First-principles data

V2Mn in I4/mmm, tetragonal, -1.5% biaxial strain parallel to (110)
functional: MS-B86bl
density of states within about 0.2 eV of the Fermi level: 0.478 states/eV per atom
mean Fermi velocity: 5.123 10⁵ m/s
energy relative to the unstrained cell: 7.648 meV/atom
mean in-plane stress, positive in tension: -6.506 GPa

ZrMn2As2 in I4/mmm, tetragonal
functional: DFT (r2SCAN)
density of states within about 0.2 eV of the Fermi level: 0.529 states/eV per atom
spin polarisation near the Fermi level: -8.54 %
largest spin moment on one atom: 3.337 μB